Calculated properties

At the optPBE-vdW level, HgPbSe (space group P3m1) (remark: doubtful: it relaxed to a cell whose proportions differ from the given one's by over 8%) shows a conduction-band effective mass of 0.24 m_e.

At the DFT-r2SCAN level, RbZnSb (space group P-6m2) shows a conduction-band effective mass of 0.07 m_e.

At the DFT-HSE06 level, In$_{2}$SnI$_{4}$ (space group C2/m, no. 12) (remark: doubtful) shows a conduction-band effective mass of 0.48 m_e.

According to DFT-HSE06, LaAgTe$_{2}$ (space group P-42$_{1}$m, no. 113) has a conduction-band effective mass of 0.33 m_e.

At the r2SCAN+D3(BJ) level, W4SeS3Te4 (space group Cm) (remark: doubtful) shows a conduction-band effective mass of 0.57 m_e.

According to DFT-HSE06, ordered In$_{0.5}$Ga$_{0.5}$S (space group I4/mcm, no. 140) has a conduction-band effective mass of 0.24 m_e.

According to r2SCAN+rVV10, LiFeO$_{6}$Cl (space group P312, no. 149) (remark: doubtful) has a conduction-band effective mass of 3.92 m_e.

According to BEEF-vdW, Ga$_{3}$Al$_{2}$BP$_{6}$ (space group P3m1, no. 156) has a conduction-band effective mass of 0.20 m_e.

According to DFT-PBEsol, InSnIBr$_{2}$ (space group C2/m, no. 12) has a conduction-band effective mass of 0.36 m_e.

At the DFT-PBEsol level, Cl₆GeRbSc (space group No. 149) (remark: doubtful) shows a conduction-band effective mass of 8.45 m_e.

According to MVS, Li$_{2}$TlAsS$_{4}$ (space group I-42m, no. 121) has a conduction-band effective mass of 0.88 m_e.

According to DFT-r2SCAN, Li$_{2}$AuCl (space group Fm-3m, no. 225) has a conduction-band effective mass of 0.26 m_e.